Calculated properties

With ωB97X-D3(BJ), we obtain for the transition state for conversion of NbF₅ and HBr into NbBrF₄ and HF by homogeneous vapor-phase protonolysis (singlet-state reaction) a Nb-F distance (breaking bond) of 2.06 Å, a Nb-F Mayer bond order (breaking bond) of 0.51, a H-Br distance (breaking bond) of 1.64 Å, a H-Br Mayer bond order (breaking bond) of 0.56, a Nb-Br distance (forming bond) of 2.74 Å and a Nb-Br Mayer bond order (forming bond) of 0.58.